Computed values

- GaN, cobalt substituting for gallium (Co_Ga), charge 0, spin 2, about Cs symmetry, nucleus: Ga with 4 N at 1.94 to 1.95 Å, 3.18 Å from the atom with the most spin, mean of 2 alike, the higher in isotropic coupling's size of 2 such: r2SCAN on HSE06 geometries ⁶⁹Ga quadrupolar coupling constant CQ -2.53 MHz, spin density integrated over the atom's Voronoi cell 0.011 electrons
- β-Ga2O3, nitrogen–nitrogen defect pair (N_O–N_O), charge +1, spin 1/2, on the O site with 3 Ga at a mean 1.87 Å and the O site with 3 Ga at a mean 1.87 Å, about C2h symmetry, nucleus: Ga with 6 O at 1.91 to 2.12 Å, 4.35 Å from the atom with the most spin, mean of 4 alike: r2SCAN on HSE06 geometries (remark: this charge is never the stable one) ⁶⁹Ga quadrupolar coupling constant CQ 14.1 MHz, spin density integrated over the atom's Voronoi cell 0.000 electrons
- InGaZnO4 (space group P2/m, #10), gallium-site vacancy (V_Ga), Ga and Zn ordered in rows, charge -2, spin 1/2, about Cs symmetry, nucleus: Ga with 5 O at 1.82 to 2.18 Å, 3.92 Å from the atom with the most spin, mean of 2 alike: r2SCAN on HSE06 geometries (remark: this charge is never the stable one; a lower, rearranged state exists; the state is in doubt) ⁶⁹Ga quadrupolar coupling constant CQ -15.0 MHz, spin density integrated over the atom's Voronoi cell 0.000 electrons